Computed values

- tetragonal Ti₄GeO₁₀ in I4₁/a: r²SCAN elastic shear modulus 68 GPa, E 182 GPa
- rhombohedral KYMgSeS₂ in R3m: r²SCAN elastic shear modulus 24 GPa, E 62 GPa
- KSc(CO3)2 in R-3c: r²SCAN elastic shear modulus 24 GPa, E 63 GPa
- Ba6Zn2MnHfMo2O18 in Immm: r2SCAN+U elastic shear modulus 68 GPa, E 176 GPa
- hexagonal K₂Ni₂Si₂O₇ in P6₃/mcm: r2SCAN+U elastic shear modulus 77 GPa, E 196 GPa
- hexagonal Ti₅ZnSb₃ in P6₃/mcm: r2SCAN+rVV10 elastic shear modulus 82 GPa, E 203 GPa
- orthorhombic Rb₃Pd₉Ge₄Si₂ in Imma: r²SCAN elastic shear modulus 36 GPa, E 96 GPa
- rhombohedral KNaBi₂Te₄ in R3̄m: r2SCAN+rVV10 elastic shear modulus 18 GPa, E 46 GPa
- trigonal Ta₂PdTe₄ in P3̄m1: r2SCAN+rVV10 elastic shear modulus 26 GPa, E 66 GPa
- Zr4Nb4Si8Sb4Se3S in P4mm: r²SCAN elastic shear modulus 86 GPa, E 208 GPa
- rhombohedral Ti₃C₂O₂ in R3̄m: r²SCAN elastic shear modulus 49 GPa, E 124 GPa
- hexagonal NiTeO₃ in P6₃22: r2SCAN+U elastic shear modulus 20 GPa, E 49 GPa
- triclinic Cu₁₄MgO₁₆ in P1: r2SCAN+U+rVV10 elastic shear modulus 43 GPa, E 115 GPa
- NaBi3O3SICl in Pmma: r2SCAN+rVV10 elastic shear modulus 18 GPa, E 47 GPa
- tetragonal Ru₃IrGa₃Si₂ in I4mm: r²SCAN elastic shear modulus 67 GPa, E 182 GPa
- rhombohedral Ba₂Mg₂As₂Se in R3̄m: r²SCAN elastic shear modulus 32 GPa, E 77 GPa
- hexagonal CsZr₉Se₁₂ in P6̄2m: r²SCAN elastic shear modulus 18 GPa, E 48 GPa
- Ta2O5 in P2/m: r²SCAN elastic shear modulus 76 GPa, E 202 GPa; vs experiment: Ta2O5 (phase not stated): shear modulus = 58 GPa (effective C44 of textured sputtered film, surface acoustic waves), Young's modulus = 144 GPa (film, dual ion beam sputtered, after annealing)
- trigonal Ti₃Cd₂B₄ in P3̄m1: r2SCAN+rVV10 elastic shear modulus 87 GPa, E 219 GPa
- trigonal PbCdAl₂Hf₉N₆ in P3m1: GGA-PBEsol elastic shear modulus 92 GPa, E 231 GPa
- rhombohedral HgInPSe in R3m: r2SCAN+rVV10 elastic shear modulus 23 GPa, E 61 GPa
- 4H-InN: r²SCAN elastic shear modulus 56 GPa, E 148 GPa
- orthorhombic Y₃AuO₆ in Cmmm: GGA-PBEsol elastic shear modulus 61 GPa, E 160 GPa
- hexagonal ErCu₂Al₃ in P6/mmm: r²SCAN elastic shear modulus 80 GPa, E 193 GPa
- hexagonal ScFe₄Zn in P6₃mc: r²SCAN elastic shear modulus 63 GPa, E 162 GPa
- trigonal B₆O₃N₄ in P31m: r²SCAN elastic shear modulus 71 GPa, E 172 GPa
- CaEr3Co7Si7 in P4/nmm: r²SCAN elastic shear modulus 82 GPa, E 192 GPa
- Sr2Pt8As in Amm2: r²SCAN elastic shear modulus 56 GPa, E 150 GPa
- orthorhombic MgCdBe₂S₄ in C222₁: r²SCAN elastic shear modulus 24 GPa, E 65 GPa
- monoclinic Ni₂Pd₃Te₅Se₅ in Cm: r2SCAN+rVV10 elastic shear modulus 27 GPa, E 71 GPa
- monoclinic In₂GeTe₆ in C2/c: r2SCAN+rVV10 elastic shear modulus 10 GPa, E 25 GPa
- Nb4Rh17Te4 in Cm: r²SCAN elastic shear modulus 74 GPa, E 187 GPa